{"formula": "CsAuNpTe3", "sg": "No. 63", "xc": "r2SCAN+rVV10", "V/N [Å³/atom]": 35.0}